{"formula": "Rh2Y3Si3", "sg": "Cmcm", "case": "temperature: 1200", "xc": "PET-MAD, by classical dynamics", "mean CLTE, 300 K to 1200 K (MD, universal potential) [ppm/K]": 11.6}